First-principles data

According to r²SCAN, In4NAs3 (Pmm2) has a density of 5.876 g/cm³, a mean distance to the nearest neighbour of 2.413 Å, a lattice constant a of 4.114 Å, a lattice constant b of 8.327 Å, a lattice constant c of 5.758 Å and a mean distance from the As site to its 4 nearest neighbours of 2.623 Å.
At the PBEsol level, Pd5Ag2Sb (I4/mmm) shows a density of 11.53 g/cm³, a mean distance to the nearest neighbour of 2.763 Å, a lattice constant a of 4.077 Å, a lattice constant c of 15.08 Å and a mean distance from the Ag site to its 12 nearest neighbours of 2.827 Å.
According to PBEsol, RuRh4Ni5 (P3m1) has a density of 10.98 g/cm³, a mean distance to the nearest neighbour of 2.516 Å, a lattice constant a of 2.620 Å, a lattice constant c of 20.51 Å and a mean distance from the Rh site to its 12 nearest neighbours of 2.625 Å.
According to r²SCAN, zinc-blende Si0.5Sn0.5 has a density of 4.481 g/cm³, a mean distance to the nearest neighbour of 2.604 Å, a lattice constant a of 6.015 Å and a shortest distance from Sn to another atom of 2.604 Å.